PET-OMat-S (machine-learned potential) gives TiPd5P (P4/mmm) a lowest zone-center optical phonon frequency (negative if imaginary) of 94.07 cm-1.
HSE06 gives Hf2InAlC (P4/mmm) a calculated bandgap energy of 0.00 eV.
OFR2 gives Lu5YO9 (P31m) a calculated bandgap energy of 4.08 eV.
PBEsol gives GaAlNP (P-4m2) (remark: without LO-TO splitting) a highest-frequency Γ mode without LO–TO splitting of 577 cm-1.